First-principles data

| compound | space group | case | method | remark | result |
|---|---|---|---|---|---|
| CsKS | Pnma, No. 62 | - | optB88-vdW | - | heat of formation -1.44 eV atom⁻¹ |
| GeSi3C3Sn | P3m1, No. 156 | neutral point defect Ge_i, 48-atom cell, chemical potentials of the pure elements | PBEsol | doubtful: the cells may differ in a second way, such as a distortion that only some of them made, so their differences needn't come from the stated change | formation energy -1.38 eV |
| Ta2WMoSe8 | P-6m2, No. 187 | neutral point defect Vac_Se (site 2 of 4), periodic cell with 36 atoms | r²SCAN+rVV10 | - | N(E) within ~0.4 eV of EF 0.383 states/eV per atom |
| NaPd3Si2 | Imm2, No. 44 | neutral point defect Vac_Si (site 2 of 2), periodic cell with 36 atoms | MS-PBEl | - | N(E) within ~0.4 eV of EF 0.281 states/eV per atom |
| ZrTiMo2C4 | P-1, No. 2 | point defect Nb_Zr, 1/4 substitution | r²SCAN+SOC | - | N(E) within ~0.4 eV of EF 0.308 states/eV per atom |
| SrCu3O4 | Cmmm, No. 65 | - | MACE-MPA-0 (machine-learned potential) | - | volume per atom 13.8 Å^3/atom |
| Mn2Ni2PdCu | I4/mmm, No. 139 | - | r²SCAN | - | N(E) within ~0.4 eV of EF 0.399 states/eV per atom; near-EF spin polarization -27.46 %; maximum spin magnetic moment on a single atom 3.875 μB; mixing enthalpy with respect to P4/mmm Mn2Pd3Cu and P4/mmm Mn2Ni3Cu 36.01 meV/atom |
| Pd11In5 | P2/m, No. 10 | neutral point defect Vac_Pd (site 6 of 7), In-rich environment, 32 atoms per supercell | r²SCAN | - | formation energy 0.46 eV |
| Nb3TiC2Ge2 | P3m1, No. 156 | neutral point defect Ti_i, periodic cell with 32 atoms | r²SCAN+SOC | - | N(E) within ~0.4 eV of EF 0.420 states/eV per atom |
| AlB2 | P6/mmm, No. 191 | point defect Co_Al, 1/18 substitution | PBEsol | doubtful | substitutional energy 0.20 eV |
| Mg2HgZn2Te5 (100) surface | Imm2, No. 44 | 6.7 Å slab | SOGGA | doubtful: it includes the strain energy of another functional's geometry | surface energy γ 0.33 J/m^2 |
| Hf4TiN5 (001) surface | I4/m, No. 87 | 4.5 Å slab | r²SCAN | - | surface energy γ 1.64 J/m^2 |
| Ti3InN | Pm-3m | Bi substituting for In, 1 in 8 | PBEsol | doubtful | substitutional energy 1.24 eV |
| SrMg7Al5 | Cm | neutral He interstitial, 26-atom cell | r²SCAN+SOC | - | N(E) within ~0.4 eV of EF 0.361 states/eV per atom |
| W9Tl2Si16 | P1, No. 1 | large pair separation | r²SCAN | doubtful | E_int of the pair (< 0 for attraction) -0.380 eV |
| LaAgPb (11-20) surface | P63mc, No. 186 | 9.7 Å slab | PBEsol | - | surface energy γ 1.07 J/m^2 |